formula; space group; functional; result
Ca2NiPdSn4; Amm2; r²SCAN; "quadrupole coupling size (Pd) 40.2 MHz; highest NQR line (Pd) 11.1 MHz"
AlGeSe; R-3m; r2SCAN+rVV10; "quadrupole coupling size (Ge) 16.5 MHz; highest NQR line (Ge) 2.75 MHz; field gradient Vzz (Se) -13.2 ×10²¹ V/m²; field gradient's asymmetry (Se) 0.00"
Ta10Ge6B; P-31m; r²SCAN; "quadrupole coupling size (B) 0.235 MHz; highest NQR line (B) 0.118 MHz"
BaP3NO11; P2_1/c; r²SCAN; "quadrupole coupling size (N) 0.637 MHz; highest NQR line (N) 0.533 MHz"
Sr2Pd3CuSn4; P-4m2; r²SCAN; "quadrupole coupling size (Cu) 3.10 MHz; highest NQR line (Cu) 1.55 MHz"
C16H18ClN3O; P-1; r2SCAN+rVV10; "quadrupole coupling size (Cl) 67.5 MHz; highest NQR line (Cl) 33.8 MHz"
Li2GeVO5; P4/nmm; r2SCAN+U; "quadrupole coupling size (Ge) 0.042 MHz; highest NQR line (Ge) 0.007 MHz; field gradient Vzz (V) 11.1 ×10²¹ V/m²; field gradient's asymmetry (V) 0.00; quadrupole coupling size (V) 14.0 MHz; highest NQR line (V) 3.00 MHz"
BaIrO3; P6_3mc; r²SCAN; "quadrupole coupling size (O) 6.41 MHz; highest NQR line (O) 1.92 MHz"
Mo4Mn; I4/m; r²SCAN; "quadrupole coupling size (Mn) 0.836 MHz; highest NQR line (Mn) 0.251 MHz"
Tl2CdZnF6; P4/mmm; r²SCAN; "quadrupole coupling size (Zn) 17.9 MHz; highest NQR line (Zn) 5.37 MHz"
V3Ru2Ga2; R-3m; r²SCAN; "quadrupole coupling size (Ga) 14.0 MHz; highest NQR line (Ga) 6.99 MHz"
Rb2Ce(BO3)2; R-3m; r²SCAN; "quadrupole coupling size (O) 3.51 MHz; highest NQR line (O) 0.970 MHz"